| Formula | Symmetry | System | Functional | Result |
|---|---|---|---|---|
| InMgPt<sub>2</sub> | I4/mmm | - | HSE06 hybrid DFT | calculated band-gap energy 0.00 eV |
| AsCu<sub>4</sub>Pd | F-43m | - | r2SCAN meta-GGA | volumetric mass density 9.149 g/cm³; mean nearest-neighbour distance 2.544 angstrom; cell length a 6.813 angstrom; mean bond length between the As site and its 16 nearest neighbours 2.856 angstrom |
| GaNiPdTi | F-43m | cell parameters taken from TiPdNiAl | DFT (PBEsol) | calculated band-gap energy 0.00 eV |
| Co<sub>4</sub>Zn | I4/m | - | DFT-LDA | magnetic moment per atom 1.14 μB/atom |